DFT results

When Al<sub>2</sub>Cr<sub>3</sub>V in P-3m1, trigonal (double counting: fixed, bands: r2scan, kelvin: 600) is calculated with r2SCAN+DMFT at 600 K with a fixed double counting, paramagnetic, the calculated paramagnetic-phase band gap from dynamical mean-field theory is 0.0 eV, the largest screened local moment along one axis from paramagnetic DMFT is 2.10 Bohr magnetons and the largest DMFT instantaneous on-site magnetic moment (z component) is 2.82 Bohr magnetons.

We ran r2SCAN+rVV10 on Bi<sub>2</sub>Hg<sub>3</sub>P<sub>4</sub> in P-1, triclinic and found that its ρ is 8.34 g cm⁻³, its energy relative to competing phases is 25 meV atom⁻¹, its atomisation energy per atom is 2.37 eV atom⁻¹ and its DOS at the Fermi level is 0.13 per eV per atom.

When Cu<sub>2</sub>Ge<sub>2</sub>Te<sub>3</sub> in C222<sub>1</sub>, orthorhombic is calculated with r2SCAN+rVV10, the calculated bandgap energy is 0.00 eV.

When Al<sub>3</sub>MnPS<sub>4</sub> in P3m1, trigonal is calculated with r2SCAN+rVV10, the incompressibility is 60 GPa.

When TiTaO4 in P-1 is calculated with r2SCAN+U (remark: the magnetic order is undecided), the maximum local magnetic moment is 0.68 Bohr magnetons, the volume magnetization μ<sub>0M</sub> is 0.15 T and the energy change from FM to the most stable non-FM ordering is 0.0 meV per magnetic atom.

As measured, Cu2P2O7 (C2/c) has a density of 4.15 g/cm³. When copper(II) diphosphate (Cu<sub>2</sub>P<sub>2</sub>O<sub>7</sub>) in P-1, triclinic is calculated with r2SCAN+rVV10, the ρ is 4.20 g cm⁻³, the energy relative to competing phases is 10 meV atom⁻¹ and the atomisation energy per atom is 5.05 eV atom⁻¹.

We ran r2SCAN+rVV10 on VSI in C2/m and found that its energy relative to competing phases is 27 meV atom⁻¹.

We ran r2SCAN+rVV10 on P<sub>5</sub>SiTi<sub>2</sub>V in Pnma, orthorhombic and found that its volume per atom is 13.7 Å³/atom.

In the lab, CrB (Cmcm) shows a band gap of 0 eV (orthorhombic, Bf type, metallic, no gap). We ran HSE06 on orthorhombic chromium monoboride and found that its calculated bandgap energy is 0.00 eV.

When Al<sub>8</sub>Fe<sub>4</sub>La in I4/mmm, tetragonal is calculated with r²SCAN, the magnetic moment is 0.00 μB per atom.

We ran r²SCAN on Al<sub>2</sub>BGaN<sub>4</sub> in P2<sub>1</sub>, monoclinic and found that its ρ is 4.00 g cm⁻³, its energy relative to competing phases is 139 meV atom⁻¹ and its atomisation energy per atom is 5.61 eV atom⁻¹.

We ran r2SCAN+U on FeH<sub>2</sub>NiO<sub>4</sub> in Cc, monoclinic and found that its incompressibility is 142 GPa.

When Al<sub>2</sub>CaO<sub>12</sub>Ta<sub>4</sub>Y in Pmmm, orthorhombic is calculated with r2SCANh, the magnetic moment is 0.01 μB per atom.

When CMnNb in P4/nmm, tetragonal is calculated with PBEsol, the ρ is 7.81 g cm⁻³, the energy relative to competing phases is 108 meV atom⁻¹ and the DOS at the Fermi level is 0.74 per eV per atom.

When FOPbTl in P4/nmm, tetragonal is calculated with r2SCAN+rVV10, the ρ is 8.98 g cm⁻³, the energy relative to competing phases is 12 meV atom⁻¹ and the atomisation energy per atom is 3.87 eV atom⁻¹.

We ran r²SCAN on WSi3 in Pbcm and found that its ρ is 7.53 g cm⁻³, its energy relative to competing phases is 145 meV atom⁻¹, its atomisation energy per atom is 5.58 eV atom⁻¹ and its DOS at the Fermi level is 0.24 per eV per atom.

When In<sub>2</sub>O<sub>4</sub>Sn in Pbca, orthorhombic is calculated with r2SCAN+rVV10, the calculated bandgap energy is 1.50 eV.

When AlMg<sub>2</sub>NbO<sub>6</sub> in Pna2<sub>1</sub>, orthorhombic is calculated with r²SCAN, the incompressibility is 157 GPa.

When AgLaO<sub>5</sub>Sb<sub>2</sub> in P2/c, monoclinic is calculated with the learned potential PET-MAD, at its own relaxed structure and not DFT's, the mean atomic volume of the MLFF-optimized structure is 15.47 Å³/atom, the ML-potential energy of formation for structures optimised with the same potential is -1.865 eV atom⁻¹ and the energy relative to competing phases from a machine-learning potential at its own optimized geometries is 123 meV atom⁻¹.

When the (211) surface of Li2LaV2O6 in P4/mmm is calculated with r²SCAN, the surface energy σ is 1.20 J m-2.

We ran r2SCAN+U+rVV10 on AsCoCuO<sub>5</sub> in P-1, triclinic and found that its maximum local magnetic moment is 2.64 Bohr magnetons, its volume magnetization μ<sub>0M</sub> is 0.27 T and its energy change from FM to the most stable non-FM ordering is -72 meV per magnetic atom.

When Pt3P2 in Cmcm (no spin) is calculated with r²SCAN, the volume per atom is 17.2 Å³/atom.

When LuCoIn2 in Cmcm is calculated with r²SCAN, the E<sub>f</sub> is -0.27 eV atom⁻¹.

When BrClGd in Pm, monoclinic is calculated with r2SCAN+rVV10, the E<sub>f</sub> is -2.13 eV atom⁻¹.